## methylated amorphous SiO2 as a model for SiOCH, with 2.8 Si–CH3 nm⁻² and 1.4 OH nm⁻², reaction O-H* + Ta(NMe2)5 → O-Ta(NMe2)4* + HNMe2 (Ta(NMe2)5 = pentakis(dimethylamido)tantalum) at a full inhibitor layer of (dimethylamino)trimethylsilane (bound by SiMe3(NMe2) + H* → SiC3H9* + C2H7N; 0.7 per nm²), 1.45 nm² surface unit cell, gas-phase pressure of 10 Pa
transition-state theory on ωB97M-V//r²SCAN+rVV10 results
remark: not checked against measurements; one patch of a glass that a learned potential made; the slab may have a lower form; with estimated vibrations
Ea(from adsorbed state, 250 °C) in the Arrhenius rate law: 0.97 eV
base-10 logarithm of the unimolecular rate constant from the adsorbed state in s⁻¹ at 250 °C: 4.5
log10(k_rev/s⁻¹) at 250 °C: 2.5
log10 of the reaction probability at 250 °C: -7.3